Simulation summary

compound & space group & case & theory & magnetic moment [μB/atom] \\
\hline
MnGe2 & P4/mmm & spins antiparallel between neighbouring (110) planes & DFT-r2SCAN & 0.00 \\